{"compound": "surface of dried amorphous SiO2, with exposed Si atoms under strain and 1.4 free OH per square nanometre", "system": "surface O atom (bonded to Si, and to Al of the adsorbate; 1.0 Å below the adsorbate-free surface's top heavy atom) beside reacted AlMe3 (split into C2H6Al (on O) and CH3 (on Si)), adsorbate coverage of 0.69 per nm²", "method": "r2SCAN on r2SCAN+rVV10 geometries", "remark": "one small patch, and a learned potential made the glass; the surface is metastable, as it has a lower form; other products may be lower", "Bader charge of O (ground state) [e]": -1.62, "Bader charge of O (with the core hole, counting its charge) [e]": -0.89}